Calculations on a (110)-oriented CrRh surface in #123 (5.5 Å thick film) with r2SCAN yield a work function Φ of 4.51 eV.
Calculations on a (001)-oriented Sc₃Se₂S₂ surface in #12 (12.8 Å thick film) with mTASK yield a work function Φ of 3.57 eV.